Q: What does r²SCAN give for tetragonal ReGaSi (space group P4/mmm)?
A: The magnetic moment per atom is 0.00 μ_B/atom.